{"formula": "beta-strontium carbodiimide", "xc": "PET-OMAD-S (machine-learned potential)", "remark": "without LO-TO splitting", "highest zone-center phonon frequency [cm⁻¹]": 2011}
{"formula": "Ga2Sc2AlN5", "sg": "R3m", "xc": "r2SCAN", "remark": "without LO-TO splitting", "highest zone-center phonon frequency [cm⁻¹]": 735}
{"formula": "CdHg₂ZnTe₄", "sg": "P4̄m2, no. 115", "case": "(110) in-plane biaxial strain of +1%", "xc": "r2SCAN", "remark": "without LO-TO splitting", "highest zone-center phonon frequency [cm⁻¹]": 171}
{"formula": "Ba₂CuAgGe₆", "sg": "Amm2, no. 38", "xc": "r2SCAN", "remark": "without LO-TO splitting", "highest zone-center phonon frequency [cm⁻¹]": 204}
{"formula": "ZrNbS₃Te", "sg": "P3m1, no. 156", "xc": "rVV10", "remark": "without LO-TO splitting", "highest zone-center phonon frequency [cm⁻¹]": 341}
{"formula": "Zn2AsBr", "sg": "I-42d", "xc": "PBEsol", "remark": "without LO-TO splitting", "highest zone-center phonon frequency [cm⁻¹]": 295}
{"formula": "Pb₂Ge₂STe₃", "sg": "R3m, no. 160", "xc": "HSE06", "remark": "without LO-TO splitting", "highest zone-center phonon frequency [cm⁻¹]": 205}
{"formula": "Sn₆STe₅", "sg": "P3̄m1, no. 164", "case": "under an applied pressure of 3 GPa", "xc": "PBEsol", "remark": "without LO-TO splitting", "highest zone-center phonon frequency [cm⁻¹]": 196}
{"formula": "In3S2", "sg": "R-3m", "case": "on the lattice of Sc3S2", "xc": "HSE06", "remark": "without LO-TO splitting", "highest zone-center phonon frequency [cm⁻¹]": 224}
{"formula": "elemental sulfur", "sg": "Cmme, no. 67", "case": "under an applied pressure of 0.5 GPa", "xc": "HSE06+D3", "remark": "without LO-TO splitting", "highest zone-center phonon frequency [cm⁻¹]": 776, "lab value": "S (orthorhombic (rhombic), Fddd) at ambient pressure: highest zone-centre phonon 477 cm⁻¹ (100 K, Raman-active Ag internal mode, Raman scattering)"}
{"formula": "Ba2HfS2Se2", "sg": "I4/mmm", "case": "+2.4% biaxial strain in the (001) plane, other dimensions held", "xc": "PET-OMat-S (machine-learned potential)", "remark": "without LO-TO splitting", "highest zone-center phonon frequency [cm⁻¹]": 274}
{"formula": "CaPb₂MoO₆", "sg": "C2/m, no. 12", "xc": "PET-OMat-S (machine-learned potential)", "remark": "without LO-TO splitting", "highest zone-center phonon frequency [cm⁻¹]": 719}
{"formula": "ordered Al₀.₈Ga₀.₂N", "sg": "Immm, no. 71", "case": "(001) in-plane biaxial strain of -2.4%", "xc": "r2SCAN+D4", "remark": "without LO-TO splitting", "highest zone-center phonon frequency [cm⁻¹]": 830}
{"formula": "AgCuZnAl", "sg": "F4̄3m, no. 216", "xc": "PET-OMat-S (machine-learned potential)", "remark": "without LO-TO splitting", "highest zone-center phonon frequency [cm⁻¹]": 224}
{"formula": "LiSrCuF6", "sg": "P312", "case": "+0.75% uniaxial strain along [1-100]", "xc": "r2SCAN", "remark": "without LO-TO splitting", "highest zone-center phonon frequency [cm⁻¹]": 518}
{"formula": "Ir₃Mg", "sg": "Cmmm, no. 65", "xc": "PET-MAD-S 1.6 (machine-learned potential)", "remark": "without LO-TO splitting", "highest zone-center phonon frequency [cm⁻¹]": 305}
{"formula": "zinc tin antimonide", "sg": "I4̄2d, no. 122", "case": "(001) in-plane biaxial strain of +2.4%", "xc": "optPBE-vdW", "remark": "without LO-TO splitting", "highest zone-center phonon frequency [cm⁻¹]": 176}
{"formula": "RbAgZnS2", "sg": "C2/c", "case": "on the lattice of RbNaZnS2", "xc": "r2SCAN", "remark": "without LO-TO splitting", "highest zone-center phonon frequency [cm⁻¹]": 298}
{"formula": "MgAg₂SnTe₄", "sg": "I4̄, no. 82", "case": "+2.4% axial strain in the [100] direction", "xc": "PBEsol", "remark": "without LO-TO splitting", "highest zone-center phonon frequency [cm⁻¹]": 248}
{"formula": "Hf₆O", "sg": "P3̄1m, no. 162", "case": "using the Ti₆O cell parameters", "xc": "HSE06", "remark": "without LO-TO splitting", "highest zone-center phonon frequency [cm⁻¹]": 630}
{"formula": "blue gold (AuIn₂)", "case": "+0.75% axial strain in the [110] direction", "xc": "CHGNet 0.3.0 (machine-learned potential)", "remark": "without LO-TO splitting", "highest zone-center phonon frequency [cm⁻¹]": 67}
{"formula": "Be₃MgSeTe₃", "sg": "R3m, no. 160", "xc": "r2SCAN", "remark": "without LO-TO splitting", "highest zone-center phonon frequency [cm⁻¹]": 532}
{"formula": "Cu₂SiS₃", "sg": "Cmc2₁, no. 36", "case": "(010) in-plane biaxial strain of +2.25%", "xc": "PBEsol", "remark": "without LO-TO splitting", "highest zone-center phonon frequency [cm⁻¹]": 525}
{"formula": "Ba₂CuNiGe₆", "sg": "Amm2, no. 38", "case": "using the Ba₂CuAgGe₆ cell parameters", "xc": "PBEsol", "remark": "without LO-TO splitting", "highest zone-center phonon frequency [cm⁻¹]": 198}